DFT results

ordered Hf0.5Ti0.5O2 (P2/c, monoclinic) by HSE06 -> theoretical smallest direct gap 5.034 eV
InAlSb2 (Cm) by MACE-MPA-0 (machine-learned potential) -> formation energy 0.04 eV per atom
EuSrO2 (P2/m, monoclinic), +2.4% uniaxial strain along [001] by HSEsol -> largest spin moment on one atom 6.762 μB
TiMoN2 (P-3m1, trigonal) by PBE -> volume 9.9 Å³ per atom